{"compound": "InZn3CuS5", "space_group": "P1", "method": "r2SCAN+rVV10 with independent particles and HSE06's gap, where absorption reaches 1 per μm", "E(α = 1 μm⁻¹) [eV]": 2.30}